DFT results

compound  symmetry  theory  remark  result
AlBiO2  C2/m  TM  -  density of states within about 0.4 eV of the Fermi level 0.141 states/eV per atom
Co₂NdMgP₂  P-3m1, #164  PBEsol  -  density 6.583 g/cm³; mean distance to the nearest neighbour 2.417 Å; lattice constant a 3.938 Å; lattice constant c 6.544 Å; mean distance from the Nd site to its 14 nearest neighbours 3.143 Å
PdK₂H₆  Fm-3m, #225  r2SCAN  doubtful  hole mass (harmonic mean over directions) 2.700 m_e
GaInZrSc  P4mm, #99  PBEsol  -  phonon-limited resistivity at 300 K 33.8 μΩ cm